GGA-PBEsol gives rhombohedral magnesium zinc sulfide (Mg$_{2}$Zn$_{5}$S$_{7}$) in R3m a B$_{0}$ of 71 GPa. r²SCAN predicts that orthorhombic intermetallic EuZn in Pnma (on the lattice of EuAg) has a B$_{0}$ of 26 GPa. GGA-PBEsol gives rhombohedral Ir$_{4}$As$_{4}$TeS$_{3}$ in R3 a B$_{0}$ of 178 GPa. PET-OMAD-S (machine-learned potential) predicts that orthorhombic zirconium bismuth arsenide (Zr$_{3}$Bi$_{2}$As) in Cmcm has a B$_{0}$ of 101 GPa. MACE-MPA-0 (machine-learned potential) gives tetragonal intermetallic Ti$_{2}$WMn$_{3}$ in P4/mmm a B$_{0}$ of 224 GPa. EAM (force field) predicts that tetragonal intermetallic Ag$_{7}$Ni$_{2}$ in I4/mmm has a B$_{0}$ of 110 GPa. GGA-PBEsol predicts that Ti3Co2Al3 in P-62m has a B$_{0}$ of 148 GPa. MACE-MPA-0+D3(BJ) (machine-learned potential) gives monoclinic lithium orthovanadate in C2/m a B$_{0}$ of 115 GPa. HSE gives trigonal CrW$_{3}$C$_{2}$N$_{2}$ in P3m1 a B$_{0}$ of 408 GPa. SevenNet-0 (machine-learned potential) predicts that rhombohedral intermetallic CoAgNi$_{5}$ in R3m has a B$_{0}$ of 165 GPa. GGA-PBEsol gives trigonal barium iron iridium oxide (BaFeIrO$_{6}$) in P312 (at 1.5 GPa) a B$_{0}$ of 108 GPa. PET-OMat-S (machine-learned potential) gives rhombohedral Al$_{6}$BSb$_{7}$ in R3m a B$_{0}$ of 52 GPa. PET-MAD-S 1.6+D3(BJ) (machine-learned potential) gives triclinic C$_{4}$H$_{6}$Cl$_{10}$Sn$_{4}$ in P$\bar{1}$ a B$_{0}$ of 8 GPa. PET-OMat-S (machine-learned potential) gives V2Ru in I4/mmm a B$_{0}$ of 222 GPa. EAM (force field) predicts that PdFe4 in C2/m has a B$_{0}$ of 180 GPa. SevenNet-0 (machine-learned potential) predicts that tetragonal intermetallic Sr$_{5}$Cu in P4/mmm has a B$_{0}$ of 14 GPa.